We ran ωB97M-V//ωB97X-D3(BJ) on gaseous BPhCl (name: chloro(phenyl)boron) (remark: not checked against measurements; a ground state's spin is unsure) and found that its adiabatic electron affinity is 0.87 eV.

We ran B2GP-PLYP-D3(BJ)//ωB97X-D3(BJ) on the gas-phase dissociative ionization e⁻ + BMe2Ph → BMe2 + Ph⁺ + 2 e⁻ (remark: not checked against measurements) and found that its thermochemical threshold energy at 0 K is 13.14 eV.

When cubic zinc-blende GaN with 4.17% of the cations substituted by Li and 4.17% by Ta (stress-free, Ga44Li2Ta2N48 SQS supercell, one configuration) is calculated with PBEsol (remark: not checked against measurements), the lattice constant a is 4.516 Å.

We ran ωB97M-V//ωB97X-D3(BJ) on the homogeneous gas-phase protolytic reaction between SiF3OCH3 and CH3OH producing SiF2(OCH3)2 and HF (remark: this method missed its lab check on activation energies) and found that its activation enthalpy at 298 K (from separated reactants, singlet path) is 73.9 kJ/mol.

We ran r2SCAN on a bismuth atom occupying a selenium lattice site (Bi(Se)) in cubic Zn4SeS3 (P-43m) (alloy with an ordered atomic arrangement) (remark: the spin is unsure) and found that its unpaired electrons (charge +5) is 0.0, its unpaired electrons (charge +3) is 0.0, its unpaired electrons (charge +1) is 2, its unpaired electrons (charge 0) is 1 and its unpaired electrons (charge -1) is 0.0.

When a pair made of a nitrogen atom occupying an oxygen lattice site and a hydrogen interstitial (N(O)–H(i)) in A-La2O3 (charge -1, spin 1/2, on the O site with 6 La at a mean 2.73 Å, about C3v symmetry, nucleus: La with 7 O at 2.30 to 2.78 Å, 4.6 Å from the atom with the most spin, mean of 3 alike) is calculated with DD-PBE0 on HSE06 geometries (remark: hardly checked against measurements for such a metal; this charge is never the stable one; the orbital term is left out, and may be large; the isotropic part lacks core polarization), the isotropic ¹³⁹La hyperfine coupling a is 16.8 MHz and the axial ¹³⁹La hyperfine coupling b (A∥ = a + 2b) is -0.30 MHz.

We ran ωB97M-V/SMD//B3LYP-D4 on the oxidation of the Ge–Si bond in the SiGe cluster model GeH(SiH3)2-SiH3 by ClO⁻ in water (3 additional explicit water molecules, 1 M etchant, stepwise oxidation) (remark: this method missed its lab check) and found that its electronic energy of the reactant complex relative to the separated reactants is -31.5 kJ/mol, its electronic energy of the first transition state relative to the separated reactants (Si-O forms) is -26.4 kJ/mol, its electronic energy of the intermediate relative to the separated reactants (with the bond whole) is -30.5 kJ/mol, its electronic energy of the second transition state relative to the separated reactants (Ge-O forms, Ge-Si breaks and O-Cl breaks) is -17.2 kJ/mol and its electronic energy of the product complex relative to the separated reactants is -449.2 kJ/mol.

We ran PBEsol on rescaled r2SCAN geometries on bromine hopping between interstitial positions in cubic Ni3Al (Pm-3m) (via a kick-out step in which Br replaces a lattice Ni atom) (remark: not checked against measurements; run without spin, though r2SCAN would give the crystal moments; the small cell strains the interstitial, raising its energy; the small cell strains the saddle, raising its energy) and found that its migration barrier for diffusion in three dimensions (without zero-point energy) is 0.96 eV and its migration barrier for diffusion in three dimensions (with zero-point energy from r2SCAN) is 0.94 eV.

We ran r2SCAN on an O atom (bonded to 2 In and 1 Ga; 2.81 Å from the defect) at an O vacancy holding one H (charge -1; as H on metal; the missing O was bonded to 2 In, 1 Ga and 1 Zn; nearest metals In at 2.1 Å, Zn at 2.1 Å, Ga at 2.3 Å, In at 2.9 Å and Ga at 3.4 Å) in amorphous In-Ga-Zn-O (In:Ga:Zn = 2:3:1) (remark: not checked against measurements; a learned potential made the glass; it may ionize in a larger cell; metals trap two of the electrons, and in HSE06 such forms are almost never as stable as charge +1; without the cell's charged background, about 0.2 eV higher per unit of positive charge; with the core hole its sign may differ) and found that its initial-state O 1s binding-energy shift (relative to its element's mean in the defect-free film) is -0.05 eV and its initial-state O 1s binding-energy shift (relative to the same atom without the defect) is 0.09 eV.

We ran CCSD(T)//ωB97X-D3(BJ) on the gas-phase dissociative electron attachment e⁻ + WCp(CO) → WCp⁻ + CO (remark: not checked against measurements; a ground state's spin is unsure) and found that its thermochemical threshold energy at 0 K is 1.17 eV.

We ran r2SCAN+rVV10 with HSE06 band edges on interstitial Co in stibnite Sb2S3 (Pnma) (remark: a lower state may be missing; a charge may not be stable; a further charge may be stable) and found that its highest stable charge is 3 e and its lowest stable charge is -5 e.

When perovskite PbTiO3 with 2 Zr for Ti in 8 formula units (one quasi-random cell, stress-free, space group P4mm, pseudocubic axes a ≤ b ≤ c, single domain at 0 K and fixed strain) is calculated with LDA (remark: the same calculation in r2SCAN+rVV10 missed its lab check; functionals give different forms of the perovskite cell; the cell is polar, so this may be a frozen ferroelectric's response), the permittivity between fields of ±1 MV/cm (along b) is 151, the polarization induced by 1 MV/cm (along b) is 13.28 μC/cm² and the energy density stored at 1 MV/cm (along b) is 6.42 J/cm³.

When an N atom (in C2H6N; bonded to 2 C, and to Hf of the surface; N-C 1.47 Å, N-surface Hf 2.14 Å) of the adsorbed product of the step Hf(NMe2)3* → Hf(NMe2)2* + NMe2* (earlier: Hf(NMe2)4 dissociates at its bond to NMe2) on clean m-HfO2(-111) (adsorbed at an areal density of 0.76/nm²) is calculated with HSE06 ΔSCF on r2SCAN+rVV10 geometries (remark: its lab check passed, but had no case like this; the product may have lower forms), the core-level N 1s binding energy (from the vacuum level of the adsorbate-free surface, calibrated to one measured line) is 403.03 eV.

We ran HSE06 on an added Se atom (bonded to 2 Si at 2.19 to 2.23 Å with an angle of 98°; 5.6 Å into the amorphous Si3N4 from the interface) at an N dangling bond (backed by two Si) with Se in place of the N (charge 0; 5.6 Å into the amorphous Si3N4 from the interface) in a stack of SiO2 on Si3N4 (remark: one small model of the interface) and found that its intrinsic-atomic-orbital (IAO) charge of Se (ground state) is -0.24 e.

We ran DD-PBE0 on HSE06 geometries on the gallium–vacancy pair (Ga(Ge)–Va(Ge)) in diamond-cubic Ge (at the measured lattice, charge -2, spin 1/2, about Cs symmetry, nucleus: Ge with 4 Ge at 2.45 to 2.47 Å, 4.3 Å from the atom with the most spin, mean of 2 alike) (remark: probably depends on the cell's size; sensitive to the k-mesh; the isotropic part lacks core polarization) and found that its isotropic ⁷³Ge hyperfine coupling a is -5.53 MHz and its axial ⁷³Ge hyperfine coupling b (A∥ = a + 2b) is -1.88 MHz.

When a lanthanum atom occupying a zirconium lattice site (La(Zr)) in HfZrO4 (Pc) (net magnetization 3 μB (q = +2), 2 μB (q = +1)) is calculated with r2SCAN (remark: the same atoms are lower as another defect; the spin is unsure; one charge would lose its carrier to a band; the host itself traps this carrier about as well; this method missed its lab check), the transition level above valence band (+2/+1) is -0.13 eV and the transition level below conduction band (+2/+1) is 4.60 eV.

When a strontium atom occupying a gallium lattice site (Sr(Ga)) in monoclinic Ga2O3 (octahedrally coordinated Ga site, q = -1, without phonon-carrier scattering, orientation-averaged) is calculated with PBEsol (partly with r2SCAN force constants) + T-matrix and Boltzmann transport (remark: the same calculation in r2SCAN missed its lab check on dopants that give free carriers; the defect's scattering is probably a little low), the threshold defect concentration (lowering the lattice thermal conductivity at 300 K by 10%) is 2.5e+19 cm⁻³ and the threshold defect concentration (lowering the lattice thermal conductivity at 300 K by 50%) is 5.1e+20 cm⁻³.

When the reaction O-H* + ZnEt2 → O-ZnEt* + C2H6 (first ligand exchange) on hydroxylated α-Al2O3(0001), with 5.1 terminal OH and 5.1 bridging OH per nm² (simulation box cross-sectional area: 1.37 nm2) is calculated with r2SCAN+rVV10 (remark: not checked against measurements), the adsorption energy before reaction (negative if bound) is -0.77 eV, the reaction energy (from the separated reactants to the separated products) is -1.87 eV, the reaction energy (from the separated reactants to the separated products, at the best site found) is -2.08 eV, the reaction energy (from the separated reactants to the adsorbed products, before desorption) is -2.20 eV and the desorption energy of the gaseous product is 0.32 eV.

When a Ga atom (bonded to 4 O at 1.76 to 1.89 Å; 2.8 Å from the defect's centre; 2.0 Å into the amorphous InGa3Zn2O8 from the interface) at an O vacancy with added F (charge +1; 1.1 Å into the amorphous InGa3Zn2O8 from the interface) in a stack of amorphous HfO2 on amorphous InGa3Zn2O8 is calculated with PBEsol ΔSCF on HSE06 geometries (remark: atoms' shifts narrowly missed their lab check; one small model of the interface; includes a wider rearrangement of the stack), the core-level Ga 2p binding-energy shift (relative to the mean line inside the amorphous InGa3Zn2O8 without the defect) is -0.19 eV, the initial-state part of the Ga 2p shift (relative to the mean line inside the amorphous InGa3Zn2O8 without the defect) is -0.19 eV and the final-state (screening) part of the Ga 2p shift (relative to the mean line inside the amorphous InGa3Zn2O8 without the defect) is 0.00 eV.

When a Ga atom (with a share of the trapped electrons; neighbours O at 1.85, 1.93 and 1.94 Å; nearest metal Zn at 2.40 Å; 1.7 Å from the defect) at an O vacancy holding one H (charge -1; as H on metal; the missing O was bonded to 1 In, 1 Ga and 1 Zn; nearest metals Ga at 1.7 Å, Zn at 1.7 Å, In at 2.4 Å, Ga at 2.6 Å and In at 2.9 Å) in InGaZnO4 (amorphous) is calculated with HSE06 ΔSCF on r2SCAN geometries (remark: not checked against measurements; a learned potential made the glass; it may ionize in a larger cell; metals trap two of the electrons, and in HSE06 such forms are almost never as stable as charge +1; without the cell's charged background, about 0.2 eV higher per unit of positive charge), the core-level Ga 2p binding-energy shift (relative to its element's mean in the defect-free film) is -1.24 eV.

When hexagonal MoSi2 (P6_222) (C40 crystal, stretched in the [0001] direction, cell otherwise free to relax) is calculated with r2SCAN (remark: treated as a metal, though r2SCAN gives it a small gap), the lowest phonon frequency (over a small supercell's wavevectors without the translations, negative if imaginary, at 10% tensile strain) is 3.77 THz and the lowest phonon frequency (over a small supercell's wavevectors without the translations, negative if imaginary, at 12.5% tensile strain) is 2.79 THz.

We ran harmonic transition-state theory on rev-vdW-DF2 on Co(CH2CHCH2)(CO)3* → Co(CH2CHCH2)(CO)2* + CO* on Co(0001) (remark: this method missed its lab check on barriers; a ligand is bound by another atom than usual; it probably has a faster way to split; the saddle is mainly another motion than the bond's breaking) and found that its log10 of the forward rate constant in s⁻¹ (200 °C) is 10.9, its log10 of the forward rate constant in s⁻¹ (300 °C) is 11.2 and its log10 of the forward rate constant in s⁻¹ (400 °C) is 11.4.

We ran rev-vdW-DF2//r2SCAN+rVV10 on the reaction SiH2Cl2 → SiH2Cl* + Cl* (dissociative adsorption) on bare Au(111) facet (slab model with a 1.16 nm² lateral cell) (remark: r2SCAN+rVV10 missed its lab check on barriers; a lower path may exist) and found that its activation barrier (from the adsorbed state) is 1.22 eV, its transition-state energy (relative to the separated reactants) is 0.85 eV, its reverse barrier is 0.73 eV and its overall barrier (largest rise from any state to a later one) is 1.22 eV.

We ran r2SCAN on the polar o-phase of ZrO2 (Pca2₁) ((011) film, -3% biaxial strain, homogeneous switching via Pbcm with O crossing the cation planes) (remark: not checked against measurements) and found that its switching barrier is 127.1 meV per formula unit and its spontaneous polarization (half the charge switched along c) is 65.3 μC/cm².